[PET-OMAD-S (machine-learned potential)] cubic Au₂Bi (Fd3̄m) (remark: without LO-TO splitting): highest optical phonon frequency at Γ = 188 1/cm
[PBEsol] tetragonal BPSe₄ (I4̄): lowest zone-center optical phonon frequency (negative if imaginary) = 70.52 1/cm, average electronic part of the relative permittivity = 8.502, average lattice thermal conductivity at 300 K = 5.706 W m⁻¹ K⁻¹, 300 K lattice thermal conductivity (LTC) transverse to the c axis = 5.259 W m⁻¹ K⁻¹, lattice thermal conductivity parallel to c (300 K) = 6.601 W m⁻¹ K⁻¹, average lattice thermal conductivity of the isotopically pure crystal at 300 K = 5.907 W m⁻¹ K⁻¹
[r2SCAN] B1 CsF, biaxial ε_∥ = -3%, (001) plane: average electron effective mass = 0.58 m0
[PBE+D3(BJ)] hexagonal AsBGaN (P6̄m2): lattice constant a = 3.293 Å, c = 6.679 Å, mass per unit volume = 4.485 g cm⁻³, mean nearest-neighbour distance = 1.901 Å, shortest N–neighbor distance in the first coordination shell = 1.901 Å, distance from nitrogen to the furthest atom in its first coordination sphere = 1.901 Å
[PBEsol] cubic BaF2 (Fm-3m), +3% uniaxial strain along [110]: mass per unit volume = 4.913 g cm⁻³, mean nearest-neighbour distance = 2.659 Å, shortest Ba–neighbor distance in the first coordination shell = 2.659 Å, distance from barium to the furthest atom in its first coordination sphere = 2.703 Å, strain averaged over the two transverse directions = -0.914 %; vs lab value: unstrained BaF2 (fluorite, Fm-3m): density 4.88 g/cm³ (single crystal, theoretical (X-ray) density)
[revPBE] C11b PdTi₂, +1.5% biaxial strain in (001), no Poisson relaxation: D(E) averaged from about 0.2 eV below to about 0.2 eV above E_F = 0.698 states/eV per atom, avg. Fermi velocity v_F = 3.838 10⁵ m/s, strain energy per atom = 6.605 meV per atom, average in-plane stress (tensile positive) = 4.234 GPa
[PBEsol] O3-NaO₂Rh (remark: without LO-TO splitting): highest optical phonon frequency at Γ = 516 1/cm
[PBEsol] trigonal CMoW (P3m1): E_form = -0.09 eV per atom